[rev-vdW-DF2] reaction Ru(C2H5)Cp(CO)2* → Ru(C2H4)Cp(CO)2* + H* on Ru(10-15) precovered with 8.9 O per nm², cell cross-section 1.69 nm^2 (remark: this method missed its lab check on clean surfaces' barriers; the layer has a lower arrangement that the search missed; the layer rearranges into a higher form than its reference, and a lower one may exist; the search may have missed a lower arrangement of the layer; it binds differently on the clean surface; further bonds break past the saddle): ΔE_a,app (covered − clean), with gas-phase reference states = 1.75 eV
[PBEsol on r2SCAN geometries] RhAl [Pm-3m], Sb migration by the vacancy mechanism, on Al's site, paired with a vacancy of Al (remark: the same calculation in r2SCAN missed its lab check; an upper bound): E_a for diffusion at constant c_v = 1.58 eV
[r2SCAN with HSE06 band edges] rhombohedral lithium niobate [R3c, no. 161], Pd_{i}, at the chemical-potential limit giving the lowest formation energy, Δμ(Pd) = 0 eV (elemental reference) (remark: a lower state may be missing; an unsure finite-size correction; the guest may have taken a host atom's site; not checked against measurements): E_form at the VBM (q = +4) = -8.22 eV
[HSE06 on r2SCAN+rVV10 geometries] Sr/Sn co-substituted GaN in the layered hexagonal phase, kept flat, with cation-site fractions of 16.7% and 16.7%, respectively, fully relaxed, single Ga32Sr8Sn8N48 SQS (remark: not checked against measurements): valence band offset relative to the wurtzite phase (anion-aligned) = -0.14 eV, conduction-band offset relative to the wurtzite phase, aligned at the anions = -0.04 eV
[rev-vdW-DF2//r2SCAN+rVV10] GaN(0001) with 75 % F coverage relative to top-layer Ga, ligand transfer F* + Si(CH3)4 → CH3* + SiF(CH3)3, which hands CH3 to a top Ga atom (originally bonded to 3 N and 3 F), 1.40 nm^2 surface supercell (remark: not checked against measurements; other bonds change too; the polar slab has an unscreened field): reaction energy from the most strongly bound state found to the separated products = 1.15 eV
[r2SCAN+rVV10] amorphous GeO2, reaction Ge-O + NH3 → Ge-NH2 + H-O of one molecule with one Ge-O bond, at one 1.76 Å bond picked for a low product, with the attacked Ge bonded to 4 O, and the leaving O to 2 Ge at an angle of 142° to the bond, at the transition state (remark: a learned potential made the glass): Bader effective charge of the Ge being attacked = 2.44 e, AIM charge on the departing oxygen atom = -1.25 e, Bader charge on the N atom of the molecule = -1.38 e, net Bader charge on the transferring H = 0.56 e
[r2SCAN ΔSCF] amorphous In2O3, In atom (neighbours O at 2.13, 2.13, 2.18, 2.19, 2.20 and 2.29 Å; nearest metal In at 3.08 Å), defect-free, quenched sample 7 (remark: not checked against measurements; a learned potential made the glass): In 3d core-level binding energy shift relative to the In average in the defect-free film = 0.06 eV
[GGA-PBEsol] 1T-HfS2-monolayer-supported Sn4 cluster, without surface reaction (remark: the same calculation in r2SCAN+rVV10 missed its lab check): energy of the heaped or upright form relative to the flat-lying form = 0.91 eV
[r²SCAN] a-In-Ga-O (cation ratio In:Ga = 3:1), O atom (bonded to 3 In; 3.94 Å from the defect) at interstitial H (charge +1; as a hydroxyl; nearest metals Ga at 2.5 Å, In at 2.6 Å, In at 2.9 Å, In at 3.0 Å and In at 3.1 Å) (remark: such values missed their lab check; a learned potential made the glass): oxygen-17 quadrupolar coupling C_Q = 4.78 MHz, η (EFG) = 0.37
[LAK on r2SCAN geometries] amorphous Ga-Zn oxide (Ga:Zn = 1:1), O atom (bonded to 1 Ga and 3 Zn; 3.88 Å from the defect) at interstitial H (charge -1; as a hydroxyl; nearest metals Zn at 2.6 Å, Ga at 2.6 Å, Zn at 2.7 Å, Zn at 2.8 Å and Ga at 2.9 Å) (remark: such values missed their lab check; a learned potential made the glass; metals trap two of the electrons): oxygen-17 quadrupolar coupling C_Q = 2.02 MHz
[PBEsol on r2SCAN+rVV10 geometries] zero-bias junction of w-Al0.67Sc0.33N(0001) with Ti-terminated TiN(111) on both sides, 8 cation planes thick, ordered alloy with zigzag chains of the rarer cation, rock-salt TiN strained to fit the film, single domain, with Ga in place of all the outermost cations at its top interface, at the bottom electrode (remark: the same calculation in r2SCAN+rVV10 missed its lab check; the electrode is strained by up to 5.6%; an interface reacted; carriers spilled into the film in r2SCAN+rVV10, so barriers and fields reflect a pinned band edge, not the interface; includes any change in the interface's bonding): Δφ_Bn on switching P from pointing toward the electrode to pointing away from it = -1.28 eV
[r2SCAN+rVV10] Nd-doped m-ZrO2 (P21/c), 6.25 cat% Nd, with 1.56% compensating O vacancies, Zr30Nd2O63 SQS supercell, one configuration, matched to the polar phase's (111) plane at +2% biaxial strain, own lowest-energy orientation: cell volume per cation = 34.49 Å3, mean of the two in-plane normal stresses (positive in tension) = -1.5 GPa
[HSE06] interstitial oxygen near the interface between SiO2 and Si(111), bonded to 2 Si (charge 0) or 2 Si (charge -2), 0.5 Å into Si from interface 2 (remark: one site in one model; one charge is only metastable; its depth differs with its charge; this method missed its lab check): ε(0/-2) − E_VBM, Si = 2.62 eV, trap depth below the Si conduction band, 0/-2 transition = -1.49 eV, 0/-2 CTL referenced to the VBM of amorphous SiO2 = 6.27 eV, thermodynamic transition level (0/-2), energy below the conduction band minimum of amorphous SiO2 = 1.21 eV
[HSE06 ΔSCF on r2SCAN geometries] a-In-Ga-O (cation ratio In:Ga = 2:1), In atom (neighbours O at 2.09, 2.14, 2.17, 2.20 and 2.36 Å; H at 1.95 Å; nearest metal Ga at 3.06 Å; 1.95 Å from the defect) at an O vacancy holding one H (charge +1; as H on metal; the missing O was bonded to 4 In; nearest metals In at 2.2 Å, In at 2.2 Å, In at 2.5 Å, In at 2.6 Å and Ga at 3.6 Å) (remark: not checked against measurements; a learned potential made the glass; without the cell's charged background, about 0.2 eV higher per unit of positive charge): In 3d core-level binding energy shift relative to the In average in the defect-free film = 0.23 eV
[r²SCAN] interstitial O near the a-HfO2/a-Al2O3 interface, d = 1.5 Å from interface 1 into a-Al2O3, bonding: 2 O (q = +2), 2 Al + 1 Hf (q = -2) (remark: one site in one model; a metastable level in HSE06; not converged with the cell's size; the same calculation in HSE06 missed its lab check): 0/-1 CTL referenced to the VBM of amorphous HfO2 = 1.70 eV
[HSE06] baddeleyite-type hafnium oxide, Nb_{Hf}–Ca_{Hf}, charge 0, spin 1/2, about C1 symmetry, nucleus: Hf with 7 O at 2.04 to 2.22 Å, 2.21 Å from the atom with the most spin (remark: this charge is never the stable one; the isotropic part lacks core polarization): Hf-177 isotropic HFCC = -15.2 MHz, ¹⁷⁷Hf anisotropic hyperfine parameter b (A∥ = a + 2b) = -0.67 MHz